Simulation summary

| Formula | Symmetry | System | Theory | Remark | in-plane migration barrier, (001) plane [eV] | Upper bound on the migration barrier for three-dimensional diffusion [eV] | Solution energy at the highest saddle point, relative to bulk Si [eV] |
|---|---|---|---|---|---|---|---|
| vanadium aluminum carbide (V₂AlC) | P6₃/mmc | silicon hopping between interstitial positions | optB86b-vdW on r2SCAN geometries | not checked against measurements | 0.34 | 5.23 | 3.17 |